Simulation summary

Calculations on a calcium dopant on an aluminum site adjacent to a fluorine dopant on an oxygen site in alpha-Al₂O₃ (charge +1, spin 1/2, about C1 symmetry, nucleus: O with 3 Al at 1.86 to 1.95 Å, 1 O at 2.12 Å and 1 Ca at 2.13 Å, 2.12 Å from the atom with the most spin) with r2SCAN on HSE06 geometries (remark: in a test radical the isotropic part was over 25% off the all-electron value) yield an isotropic part of the ¹⁷O hyperfine tensor of -83.0 MHz and an anisotropic ¹⁷O hyperfine coupling constant b (A∥ = a + 2b) of -67.4 MHz. Calculations on the reaction N-H* + AlH3(NEtMe2) → N-AlH2(NEtMe2)* + H2 (first ligand exchange) on (101̄0)-oriented AlN functionalized with a single NH₂ at every surface Al site and a single H at every surface N site (computational cell spanning 0.93 nm^2) with HSE06-D3(BJ)//r2SCAN+rVV10 (remark: not checked against measurements) yield a ΔE_ads of the pre-reaction complex (negative when bound) of -1.14 eV, an overall reaction energy ΔE (isolated reactants → isolated products) of -1.03 eV, a ΔE (separated reactants → adsorbed products, before desorption) of -1.11 eV and an E_des of the gas-phase product of 0.08 eV. With r²SCAN, we obtain for oxygen vacancy (V_O) close to the interface between amorphous La₂O₃ and amorphous SiO₂ (4-coordinated site (all La) in amorphous La₂O₃, 4.9 Å away from interface 1) (remark: one site in one model; includes a wider rearrangement of the stack; the carrier is trapped on other atoms nearby; not converged with the cell's size; the same calculation in HSE06 missed its lab check) a defect effective U parameter centered on charge state 0 of 0.34 eV. Calculations on a calcium dopant on a hafnium site adjacent to a zirconium dopant on a hafnium site in baddeleyite-type HfO₂ (charge -1, spin 1/2, about C1 symmetry, nucleus: Ca with 7 O at 2.20 to 2.39 Å, part of the defect, 2.36 Å from the atom with the most spin) with HSE06 (remark: this charge is never the stable one) yield a C_Q(⁴³Ca) of -3.96 MHz, an asymmetry parameter of the electric-field-gradient (EFG) tensor of 0.62, a Voronoi spin population of the atom of 0.014 electrons, an integrated s spin density inside the atomic PAW sphere of 0.004 electrons, a p-orbital spin population in the atom's PAW sphere of 0.004 electrons and an integrated d spin density inside the atomic PAW sphere of 0.006 electrons. With RPBE on r2SCAN geometries, we obtain for Ir in solid solution in NiSi (space group Pnma, No. 62) (chemical potentials bounded by the elemental phases or spontaneous vacancy formation, competing compounds not considered) (remark: not checked against measurements) an activation energy for interstitial diffusion at equilibrium under Ni-rich conditions, referenced to the most stable site of 3.58 eV and an activation energy for interstitial diffusion at equilibrium under Si-rich conditions, referenced to the most stable site of 4.51 eV. With r2SCAN molecular dynamics, we obtain for one impact of a neutral 50 eV Ar atom on amorphous SiO2 with 1.4 free OH per nm² (incident at 75° from the normal, on a line that passes 1.09 Å from O 0.7 Å below the top and 0.87 Å from Si 1.7 Å below the top, slab at 0 K, depths below the host's highest atom, negative above it) (remark: one trajectory, not a mean; a learned potential made the glass) a depth of the projectile at t = 25.9 fs of -2.36 Å, a depth of the projectile at t = 30.1 fs of -2.19 Å, a depth of the projectile at t = 55.2 fs of -1.23 Å, a depth of the projectile at t = 80.3 fs of -0.27 Å, a depth of the projectile at t = 102.3 fs of 0.42 Å and a depth of the projectile at t = 139 fs of -1.64 Å. Calculations on randomly distributed Ar_Ir substitutional defects in Ir (space group Fm3̄m, No. 225) (N_defects/N_sites = 5.8/100) with LDA on PBEsol geometries yield a density of states at the Fermi level of 0.97 states/(eV atom). With PBE0-D3(BJ)//ωB97X-D3(BJ), we obtain for the gas-phase dissociative ionization e⁻ + Fe(CO)4(PF3) → Fe(CO)3(PF3) + CO⁺ + 2 e⁻ (remark: not checked against measurements; the double hybrid and the other functionals disagree; a ground state's spin is unsure) a minimum energy thermochemically required for the reaction at 0 K of 15.59 eV. Calculations on an O atom (neighbours Ga at 1.92 Å (which has 5 O), In at 2.06 Å (5 O), In at 2.12 Å (5 O); 2.67 Å from the defect) at interstitial H (charge -1; as H on metal; nearest metals Zn at 1.7 Å, In at 1.8 Å, In at 2.6 Å, In at 3.3 Å and Ga at 3.7 Å) in amorphous In-Ga-Zn oxide (In:Ga:Zn = 3:2:1) with r²SCAN (remark: not checked against measurements; a learned potential made the glass; usually not the lowest form at this charge; without the cell's charged background, about 0.2 eV higher per unit of positive charge; with the core hole its sign may differ) yield an initial-state oxygen 1s core-electron binding energy minus its mean value in the film without defects of -0.54 eV and an initial-state oxygen 1s core-electron binding energy minus that of the same atom without the defect of -1.12 eV. With PBEsol, we obtain for an individual Cl atom on the (100) surface of Pd a nearest Pd neighbor distance at the minimum-energy binding site of 2.46 Å, a Δz from the clean surface's topmost atom, at the most stable binding site of 1.48 Å, a Bader charge at the preferred adsorption site of -0.34 e and a size of the adatom's Hirshfeld spin moment at its lowest-energy binding site of 0.00 μB. Calculations on a phosphorus dopant on a germanium site adjacent to a phosphorus dopant on a silicon site in zincblende SiGe (an ordered alloy, charge 0, C3v symmetry, local vibrational mode: the only one, 2-fold degenerate) with PBEsol at r2SCAN's lattice yield a harmonic frequency calculated in the 64-atom host supercell with one k-point of 439 cm-1. Calculations on a technetium dopant on a gallium site in monoclinic Ga₂O₃ (charge +1, spin 3/2, on the Ga site with 6 O at a mean 2.00 Å, about Cs symmetry, nucleus: Tc with 6 O at 1.97 to 2.05 Å, part of the defect and with the most spin) with r2SCAN on HSE06 geometries (remark: not checked against measurements) yield a ⁹⁹Tc quadrupole coupling χ = eQV_zz/h of -12.8 MHz. Calculations on the band of the symmetric Al-Mo stretch of Mo bonded to four Al, two Cl and O (mixed with the motion of the slab's own bonds; Mo-Cl stretch of Cl bonded to Mo; one mode per cell) at the reacting site after the step MoO2Cl2 → MoOCl2* + O* on pristine Al(111) (slab model with a cell area of 1.1 nm²) with r2SCAN+rVV10 (remark: the product may have lower forms; less sure, as it couples to atoms that were held) yield a relative contribution of the named vibration to the band of 47 %. Calculations on Ge migration by the vacancy mechanism in ZrB2 (space group P6/mmm) (on Zr's site, paired with a vacancy of Zr) with optB86b-vdW on r2SCAN geometries (remark: not checked against measurements; activation energies built on it missed their lab check) yield an E_m in the (001) plane of 4.41 eV, an upper limit on the migration energy for diffusion in all three dimensions of 8.31 eV and a highest saddle-point energy for solute jumps, relative to the most stable solute–vacancy pair of 4.41 eV. Calculations on perovskite-phase SrTiO₃ with Ba occupying 1 of the Sr sites and Hf occupying 1 of the Ti sites in 8 formula units (one quasi-random cell, stress-free, space group R3) with DD-PBE0 on r2SCAN+rVV10 geometries (remark: not checked against measurements) yield a calculated band-gap energy of 3.78 eV. Calculations on Ru(acac)2 adsorbed on Al-terminated RuAl(100) precovered with 7.4 Al per nm² (1.61 nm² cell, acac: acetylacetonate) with optB88-vdW//rev-vdW-DF2 (remark: the same calculation in rev-vdW-DF2 missed its lab check on clean surfaces) yield a formation energy ΔE_f with respect to solid ruthenium and gaseous CH₄, H₂O and H₂ of 5.75 eV.